compound, symmetry, system, functional, remark, result
isolated slab with 8 metal-atom layers built from bulk ferroelectric Pca21 Hf0.5Zr0.5O2 in the (011) orientation, -, "polarization parallel to c, Hf and Zr on alternate planes, -1.5% in-plane biaxial strain, 1 × (OH⁻ added at the polarization's positive face, H⁺ added at its negative face) per 36 Å² cell", r2SCAN+rVV10, not checked against measurements; the bare film is only metastable, formation energy per pair of surface charges from the clean film and H2O (negative when energetically favoured) -3.267 eV
hydroxylated rutile SnO2(110) with 4.7 terminal OH and 4.7 bridging OH per nm², -, "reaction O-H* + Sn(iPr)(NMe2)3 → O-Sn(iPr)(NMe2)2* + HNMe2 (first ligand exchange), surface supercell of 1.29 nm²", r2SCAN+rVV10, sensitive to the slab's thickness, net charge of the reacting H atom from Bader analysis of the transition state 0.62 e; net charge of the reacting Sn atom from Bader analysis of the transition state 1.94 e; net charge of the reacting N atom from Bader analysis of the transition state -1.20 e
the reaction Mo(CH2CHCH2)Cp(CO)2* → Mo(CH2CHCH2)Cp(CO)* + CO* on Mo(321) precovered with 1.8 CH2CHCH2 per nm², -, 1.67 nm² cell, optB88-vdW//rev-vdW-DF2, "the same calculation in rev-vdW-DF2 missed its lab check on clean surfaces' barriers; the layer rearranges into a higher form than its reference, and a lower one may exist; the search may have missed a lower arrangement of the layer", "apparent activation barrier, referenced to the gas-phase reactant -4.27 eV; transition-state energy relative to that on the clean surface, both referenced to the gas phase 0.45 eV"
4H-SiC, P63mc, "P_Si-Be_Si associate, 4H polytype, charge 0, spin 1/2, on the hexagonal site of Si and the quasi-cubic site of Si, about C1 symmetry, nucleus: P with 4 C at 1.78 to 1.84 Å, part of the defect, 4.51 Å from the atom with the most spin", DD-PBE0 on HSE06 geometries, -, N↑ − N↓ in the atom's Voronoi cell 0.003 electrons
Al7BN8, Cm, "Co_Al, alloy with ordered site occupancy, 4b crystallographic site with 4 adjacent nitrogen atoms, 1.90 Å away on average", DD-RSH-CAM, this method missed its lab check on levels, "E_ZPL (electron capture, initial charge 0) 3.58 eV; relaxation energy for electron capture in charge state 0 0.79 eV; mean phonon energy of the q → q − 1 electron-capture transition with q = 0 92 meV; lower bound on the HR factor for electron capture at charge 0 8.6; classical activation energy for non-radiative electron capture by a centre of charge 0 2.48 eV; emission peak energy for radiative electron capture in charge state 0 2.79 eV"
MgO, -, "substitutional vanadium impurity at the magnesium site, net magnetization 1 μB (q = +2), 2 μB (q = +1)", HISS, such values missed their lab check, "E(q = +2, Req of q = +1) − E(q = +2, Req of q = +2) 1.36 eV; Huang–Rhys factor on the q = +2 potential energy surface, starting from the q = +1 structure 17; ħω_eff, charge state q = +2, along the +2/+1 configuration coordinate 77 meV; E(q = +1, Req of q = +2) − E(q = +1, Req of q = +1) 1.39 eV; Huang–Rhys factor on the q = +1 potential energy surface, starting from the q = +2 structure 18; ħω_eff, charge state q = +1, along the +2/+1 configuration coordinate 72 meV"
B3-type AlN with cation-site occupancies of 8.33% Zn and 8.33% Sn, -, "cell and ions relaxed to zero stress, single Al40Zn4Sn4N48 SQS cell", r2SCAN+rVV10, not checked against measurements, a lattice parameter 4.428 angstrom
(110) surface of tungsten with a 2×1 superstructure of oxygen in threefold hollows at half-monolayer coverage, -, "surface W atom (bonded to O and 10 W, and to N of the adsorbate; 1.0 Å below the adsorbate-free surface's top heavy atom; one of 2 alike) beside the adsorbed product of the step Hf(NMe2)4 → Hf(NMe2)3* + NMe2*, areal coverage of 0.88 per square nanometer", r2SCAN ΔSCF on r2SCAN+rVV10 geometries, "its lab check passed, but had no case like this; the product may have lower forms", "W 4f7/2 core-level binding energy (CLBE, Fermi-level reference, aligned to one measured peak) 31.53 eV; W 4f7/2 binding energy shift relative to the substrate peak 0.14 eV; initial-state contribution to the substrate-referenced tungsten 4f7/2 binding-energy shift 0.33 eV; screening component of the substrate-referenced tungsten 4f7/2 binding-energy shift -0.19 eV"
amorphous Ga-Zn oxide (Ga:Zn = 1:2), -, "O atom (bonded to 4 Zn at 1.95 to 2.00 Å), defect-free, quenched sample 5", HSE06 on r2SCAN geometries, such values missed their lab check; a learned potential made the glass, C_Q(¹⁷O) -1.28 MHz
GaN, -, "Mn_Ga-Cd_Ga associate, charge -1, spin 2, about Cs symmetry, nucleus: Ga with 4 N at 1.92 to 1.96 Å, 3.2 Å from the atom with the most spin, mean of 2 alike", HSE06, the isotropic part lacks core polarization, ⁶⁹Ga A-tensor eigenvalue of least magnitude 11.4 MHz; intermediate-magnitude principal value of the ⁶⁹Ga hyperfine tensor 12.4 MHz; principal value of A(⁶⁹Ga) with the greatest magnitude 14.6 MHz
amorphous 2:1:2 indium-gallium-zinc oxide, -, "O atom (bonded to 1 In and 3 Zn; 3.35 Å from the defect) at interstitial H (charge +1; as a hydroxyl; nearest metals Zn at 2.5 Å, In at 2.6 Å, In at 2.7 Å, Zn at 2.9 Å and In at 3.1 Å)", HSE06 on r2SCAN geometries, such values missed their lab check; a learned potential made the glass, C_Q(¹⁷O) -3.53 MHz
GaAs, -, "H_i-Si_Ga associate, charge +1, spin 1/2, about C3v symmetry, nucleus: As with 1 H at 1.86 Å and 3 Ga at 2.43 Å, with the most spin", PBEsol on HSE06 geometries, this charge is never the stable one, eQV_zz/h at the ⁷⁵As nucleus 91.4 MHz; N↑ − N↓ in the atom's Voronoi cell 0.391 electrons
wurtzite ZnO, P63mc, "potassium atom occupying a zinc lattice site, charge -1, no free-carrier scattering, 1e20 defects/cm³", PBEsol (partly with r2SCAN force constants) + T-matrix and Boltzmann transport, the same calculation in r2SCAN missed its lab check on dopants that give free carriers; the defect's scattering is probably a little low, "avg. phonon-defect scattering rate (ΔIFC only, f = 1.5 THz) 43 ns⁻¹; avg. phonon-defect scattering rate (ΔIFC only, f = 2 THz) 110 ns⁻¹; avg. phonon-defect scattering rate (ΔIFC only, f = 3 THz) 52 ns⁻¹; avg. phonon-defect scattering rate (ΔIFC only, f = 4 THz) 42 ns⁻¹"
amorphous ternary oxide containing indium and gallium in a mole ratio of 2 to 1, -, "Ga atom (bonded to 5 O at 1.88 to 2.02 Å), defect-free, melt-quenched sample 6", r²SCAN, such values missed their lab check; a learned potential made the glass, ⁷¹Ga NMR quadrupolar coupling parameter C_Q 8.4 MHz; EFG asymmetry parameter η 0.72
"GaN (wurtzite), Be content 8.33% and Hf content 8.33% of cation sites", -, "cell and ions relaxed to zero stress, single Ga40Be4Hf4N48 SQS cell", r2SCAN+rVV10, -, cell volume per cation 22.60 Å³; c/a 1.616; u_avg (wurtzite internal parameter) 0.3789
reaction Ru(CH2CHCHCH2)(PhEt)* → Ru(CH2CHCHCH2)* + PhEt* on Ru(0001) precovered with 10.1 H per nm², -, "1.59 nm² cell, PhEt: ethylbenzene", RPBE//rev-vdW-DF2, the search may have missed a lower arrangement of the layer, "apparent activation barrier, referenced to the gas-phase reactant 0.09 eV"
alpha-quartz GeO2, -, Mn_Ge, HSE06, this method missed its lab check on levels, emission bandwidth at room temperature for hole capture by a center of charge -1 0.77 eV
gas-phase ion-pair formation e⁻ + SnCl2(NMe2)2 → SnCl2(NMe2)⁻ + NMe2⁺ (rearranged) + e⁻, -, -, ωB97M-V//ωB97X-D3(BJ), not checked against measurements, minimum energy thermochemically required for the reaction at 0 K 4.77 eV
CCO* → C2* + O* on Rh(111) already carrying 3.0 × 10¹⁴ CHC/cm², -, A = 1.01 nm², r2SCAN+rVV10//rev-vdW-DF2, not checked against measurements; the slab's lower magnetic state isn't used, ΔE_rxn (species adsorbed separately) 1.08 eV
O dangling bond on an O with a single Si neighbor near the interface of amorphous SiO2 on single-layer MoS2, -, "2.4 Å into the amorphous SiO2 from interface 2, total charge 0, reaction: O-H → bare O + H on a nearby anion", RPBE + transition-state theory with a kT/h prefactor, one path at one site in one model; not checked against measurements, "decadic logarithm of the forward rate constant in 1/s, corrected for zero-point energy, at 125 °C -15.0; decadic logarithm of the forward rate constant in 1/s, corrected for zero-point energy, at 400 °C -3.3"
amorphous 4:2:3 indium-gallium-zinc oxide, -, "H atom (neighbours Zn at 1.57 Å (which has 3 O), In at 2.16 Å (5 O); nearest O at 2.81 and 2.98 Å) at an O vacancy holding one H (charge 0; as H on metal; the missing O was bonded to 3 In and 1 Zn; nearest metals In at 1.9 Å, In at 2.4 Å, Zn at 2.5 Å, In at 2.6 Å and Zn at 3.6 Å)", HSE06 on r2SCAN geometries, not checked against measurements; a learned potential made the glass; it may ionize in a larger cell; this form is never the stable one in HSE06, isotropic part of the ¹H hyperfine tensor 86 MHz; weakest principal hyperfine coupling to the hydrogen-1 nucleus 81.0 MHz; principal ¹H hyperfine coupling constant of intermediate magnitude 82.0 MHz; strongest principal hyperfine coupling to the hydrogen-1 nucleus 94.0 MHz
"fluorinated monoclinic HfO2(001), with 7.6 bridging F per nm²", -, "intact adsorbed Ru(EtCp)2, coverage 0.95 per nm²", r2SCAN on r2SCAN+rVV10 geometries, "one of several forms of this termination; the surface is metastable, as it has a lower form", change in vacuum level on adsorption (after minus before) -0.68 eV
Si–N bond cleavage by aqueous HF2⁻ in the silicon nitride cluster model Si(OH)3-NHSiH3, -, "explicit solvation by 2 further H2O, 1 mol dm⁻³ etchant, by an associative mechanism", PBE0-D3(BJ)/SMD//B3LYP-D4, this method missed its lab check, "Gibbs free energy of association of the separated reactants into the reactant complex at 25 °C 1.7 kJ mol⁻¹; Gibbs energy of activation Δ‡G for TS1 measured from the isolated reactants (formation of the Si-F bond, 25 °C) 48.4 kJ mol⁻¹; Gibbs energy change from the separated reactants to the first intermediate (adduct) at 25 °C 26.9 kJ mol⁻¹; Gibbs energy ΔG at 25 °C of transition state 2 (2 hydrogen transfers) referenced to infinitely separated reactants 49.7 kJ mol⁻¹; Gibbs free energy of the second intermediate (adduct) relative to the separated reactants at 25 °C 10.1 kJ mol⁻¹; free energy at 25 °C of the third activated complex (cleavage of the Si-N bond) with the separated reactants taken as zero 14.6 kJ mol⁻¹"
the reaction SiH3CH3* → SiH2CH3* + H* on Ni-terminated δ-Ni2Si(100) (axes b < a < c) precovered with 5.7 Cl per nm², -, 1.05 nm² cell, RPBE//rev-vdW-DF2, "the layer rearranges into a higher form than its reference, and a lower one may exist; the saddle is mainly another motion than the bond's breaking", ETS − E(separately adsorbed products) 0.57 eV